DFT results

gaseous InF2I⁺ (doublet, cation of: difluoroiodoindium) was studied in ωB97X-D3(BJ), where its harmonic vibrational wavenumber (mode 1 of 6, in increasing order) equals 51 1/cm, its harmonic vibrational wavenumber (mode 2 of 6, in increasing order) equals 118 1/cm, its harmonic vibrational wavenumber (mode 3 of 6, in increasing order) equals 122 1/cm, its harmonic vibrational wavenumber (mode 4 of 6, in increasing order) equals 166 1/cm, its harmonic vibrational wavenumber (mode 5 of 6, in increasing order) equals 635 1/cm and its harmonic vibrational wavenumber (mode 6 of 6, in increasing order) equals 721 1/cm. Within r2SCAN, a substitutional N dopant complexed with a substitutional Sn dopant in elemental silicon (charge +1, C3v symmetry, local vibrational mode: the only one, 2-fold degenerate) (remark: may depend on the cell's size and k-points) is found to have a harm. freq. of 525 1/cm. gaseous Ni(OH) (name: hydroxonickel) was studied in ωB97X-D3(BJ), where its harmonic vibrational wavenumber (mode 1 of 3, in increasing order) equals 636 1/cm, its harmonic vibrational wavenumber (mode 2 of 3, in increasing order) equals 739 1/cm and its harmonic vibrational wavenumber (mode 3 of 3, in increasing order) equals 3862 1/cm. Within r²SCAN+rVV10, the band of the Hf-Cl stretch of Cl bonded to Hf (2 modes per cell) at the reacting site after the step O-H* + HfCl4 → O-HfCl3* + HCl on hydroxylated (001) face of monoclinic-phase HfO2 with bridge-bonded OH at an areal density of 7.6 nm⁻² (cell area 1.1 nm²) (remark: such values missed their lab check in r2SCAN+rVV10; the product may have lower forms) is found to have a harmonic freq. (intensity-weighted avg.) of 329 1/cm and a harmonic frequency ω of the deuterated analog (D for H) of 328 1/cm. Within HSE06 at r²SCAN's lattice, antisite C on the Si sublattice complexed with interstitial C in 4H-carborundum (space group P63mc) (4H polytype, charge -1, Cs symmetry, local vibrational mode: the highest of 2, shared by the defect's C and C) is found to have a harm. freq. of 1352 1/cm. Within PBEsol, the band of the N-H stretch of NH bonded to two Si (2 modes per cell) on amorphous Si3N4 slab bearing 4.3 NH2 and 4.3 NH per square nanometer of surface (cell area 1.2 nm²) (remark: such values missed their lab check in r2SCAN+rVV10; one small patch, and a learned potential made the glass) is found to have a harmonic freq. (intensity-weighted avg.) of 3467 1/cm. Within PBEsol, the band of the Ge-H stretch of GeH bonded to two Ge (one mode per cell) at the reacting site after the step H* + H* → H2(g) (with both atoms from the first of two neighbouring top atoms that aren't dimerised (GeH-H and GeH-H); each site atom also has an outer H) on (2×1) phase of H-covered Ge(001) (cell area 2.6 nm²) (remark: the product may have lower forms) is found to have a harm. freq. of 1994 1/cm. Within PBEsol, the band of the antisymmetric Hf-Cl stretch of Cl bonded to Hf (the higher in wavenumber of 2 such; one mode per cell) at the reacting site after the step Hf-O-H* + HfCl4 → Hf-O-HfCl3* + HCl (earlier: HfCl4 binds at O-H and loses Cl as HCl, then H2O replaces the grafted group's Cl with OH, releasing HCl (three times)) on α-cristobalite SiO2(101) surface with 4.9 single silanol groups per nm² (cell area 1.6 nm²) (remark: such values missed their lab check in r2SCAN+rVV10; the product may have lower forms; less sure, as it couples to atoms that were held) is found to have a harm. freq. of 385 1/cm.